Calculated properties

Compound & System & Theory & Remark & Result \\
\hline
polar o-HfO$_{2}$ (101) (bulk Pmn2_1, free-standing slab, 6 cation layers) & indexed on a 3.4 × 5.1 × 3.8 Å cell, with 2 H2O taken up on each face per 26 Å² cell, faces named by its polarization as cut & r2SCAN on r2SCAN+rVV10 geometries & not checked against measurements; the film left that phase as it relaxed, and what it became depends on the search & slab energy in excess of the bulk crystal and free H$_{2}$O at 0 K, divided by the total area of both surfaces -0.308 J m⁻²; energy measured from the monoclinic (P21/c) bulk and a reservoir of free H$_{2}$O at 0 K 41.4 meV per cation \\
freestanding (101)-oriented Hf$_{0.5}$Zr$_{0.5}$O$_{2}$ thin film 8 cation layers thick, cut from the ferroelectric orthorhombic Pca2_1 phase & polar axis c, Hf and Zr in alternate planes, with 3 HF taken up on each face per 37 Å² cell & LDA on r2SCAN+rVV10 geometries & not checked against measurements; includes the effect of the field from its faces' net charge; it may have no barrier to the lower form; only metastable & slab energy in excess of the bulk crystal and free HF at 0 K, divided by the total area of both surfaces -0.799 J m⁻²; energy measured from the monoclinic (P21/c) bulk and a reservoir of free HF at 0 K -186.0 meV per cation \\